| compound | space group | case | theory | remark | energy of substitution [eV] |
|---|---|---|---|---|---|
| monoclinic ordered Cd$_{0.5}$Zn$_{0.5}$Se$_{0.75}$Te$_{0.25}$ | C2 | Bi$_{Te}$, 1 in 4 | BEEF-vdW | - | 1.98 |
| hexagonal potassium iododichloride | P6$_{3}$/mmc | Na$_{K}$, 1 in 8 | DFT (LDA) | doubtful: it includes the strain energy of another functional's geometry | 0.46 |
| delta-AuSn | P63/mmc | Cr substituting for Au, 1 in 16 | hybrid DFT (HSE06) | - | 0.41 |
| In5GaP4Sb2 | Pm | Sn substituting for In (site 1 of 5), 1 in 10 | LAK | doubtful: it includes the strain energy of another functional's geometry | 1.48 |
| L10 IrV | - | Cr$_{Ir}$, 1 in 16 | DFT (r2SCAN) | - | 1.33 |
| fergusonite LuNbO4 | C2/c | Cd substituting for Lu, 1 in 4 | PET-OMat-S (machine-learned potential) | - | 8.70 |
| orthorhombic silver(I) dicyanamide | Pnma | As$_{C}$ (site 2 of 2), 1 in 16 | hybrid DFT (HSE06) | doubtful: it includes the strain energy of another functional's geometry | 2.42 |
| BeZnGe2N4 | I-4 | Ga substituting for Ge (site 2 of 2), 1 in 10 | DFT (PBEsol) | - | 1.18 |
| monoclinic In$_{4}$CdSb$_{4}$S | Cm | Te$_{Sb}$ (site 4 of 4), 1 in 12 | rev-vdW-DF2 | doubtful: it includes the strain energy of another functional's geometry | -0.23 |
| tetragonal HfCuP$_{2}$ | P4/nmm | Co$_{Cu}$, 1 in 8 | hybrid DFT (HSE06) | - | -0.10 |
| tetragonal triiron tetraoxide | I4$_{1}$/amd | P$_{O}$, 1 in 16 | DFT (PBEsol) | doubtful | 3.37 |
| orthorhombic cadmium indium selenide | Fmm2 | Sc$_{In}$ (site 2 of 2), 1 in 8 | DFT (LDA) | doubtful: it includes the strain energy of another functional's geometry | -2.06 |
| ScZr2P | Cmcm | B substituting for P, 1 in 6 | r2SCAN+SOC | doubtful: it includes the strain energy of another functional's geometry | 2.68 |
| VPt14Zn | P4/mmm | Pd substituting for Pt (site 1 of 5), 1 in 28 | PET-OMat-S (machine-learned potential) | - | -0.23 |
| cubic GaFeMnMo | F-43m | Sn$_{Ga}$, 1 in 8 | r2SCAN+rVV10 | - | 1.25 |
| rhombohedral LaK$_{3}$Br$_{6}$ | R-3 | Sr$_{K}$ (site 1 of 2), 1 in 12 | DFT (r2SCAN) | - | 0.76 |
| orthorhombic mercury tetraborate | Pmn2$_{1}$ | Al$_{Hg}$, 1 in 4 | DFT (r2SCAN) | - | -3.48 |
| trigonal molybdenum mononitride | P3m1 | In$_{Mo}$, 1 in 18 | hybrid DFT (HSE06) | - | 2.42 |
| Rh$_{2}$Lu Laves phase | - | Ni$_{Rh}$, 1 in 16 | PET-OMat-S (machine-learned potential) | - | 0.25 |
| B20 NiSi | P213 | Au substituting for Si, 1 in 16 | PET-OMAD-S (machine-learned potential) | - | -0.29 |
| HfIrCuAl | F-43m | Zr substituting for Hf, 1 in 8 | mBEEF | - | 0.09 |
| K2NiF4-type Ca2SiO4 | I4/mmm | V substituting for Ca, 1 in 10 | hybrid DFT (HSE06) | doubtful: it includes the strain energy of another functional's geometry | 2.57 |
| monoclinic hafnium tritelluride | P2$_{1}$/m | Na$_{Hf}$, 1 in 8 | rVV10 | - | 2.11 |
| tetragonal Zn$_{2}$Au$_{2}$La | I4/mmm | Mg$_{Zn}$, 1 in 10 | MACE-MPA-0 (machine-learned potential) | - | -0.31 |
| triclinic Ga$_{7}$P$_{2}$As$_{2}$Sb$_{3}$ | P1 | Cd$_{Ga}$ (next to 4 Sb), 1 in 14 | vdW-DF3-opt1 | doubtful: it includes the strain energy of another functional's geometry | 0.74 |
| Nb$_{2}$CuSe$_{6}$ | - | S$_{Se}$ (site 2 of 3) in a sheet, 1 in 18 | DFT (PBEsol) | - | -0.31 |
| trigonal AlIn$_{5}$N$_{5}$As | P3m1 | Ge$_{Al}$, 1 in 4 | DFT (PBEsol) | - | 2.86 |
| rhombohedral Cr$_{2}$Ba$_{3}$S$_{6}$ | R-3c | Cs$_{Ba}$, 1 in 12 | DFT (r2SCAN) | not the ground state | 3.25 |
| Pt3B | P2221 | Ga substituting for B, 1 in 8 | vdW-DF2 | doubtful: it includes the strain energy of another functional's geometry | 0.43 |
| tetragonal CuSrGe | P4/nmm | Au$_{Cu}$, 1 in 8 | r2SCAN-L | doubtful: it includes the strain energy of another functional's geometry | -0.24 |
| orthorhombic ordered WS$_{0.5}$Te$_{1.5}$ | Pmn2$_{1}$ | Cl$_{S}$, 1 in 4 | DFT (LDA) | doubtful: it includes the strain energy of another functional's geometry | 1.35 |
| tetragonal Sn$_{2}$CuPd$_{9}$ | P4/mmm | In$_{Pd}$ (site 1 of 4), 1 in 18 | hybrid DFT (HSE06) | doubtful: it includes the strain energy of another functional's geometry | -2.32 |